Crystal; System; Theory; Remark; net areal density of Mo atoms added per cycle at 400 °C [atoms/nm²]
thermal ALD of Mo on Mo(110) from Mo(PhMe)2, then O3, then H2; doses: 10 Pa for 2 s then 100 Pa for 10 s then 100 Pa for 10 s, with 5 s purges; a mean-field microkinetic model on optB88-vdW//rev-vdW-DF2 (worse than guessing on published processes); "this model missed its lab check; depends on steps whose barriers are unknown; the model has no sink for the precursor's carbon, so any that stays limits growth; saturation is unsure, as dense layers rebuild the surface; self-limited growth"; 1.4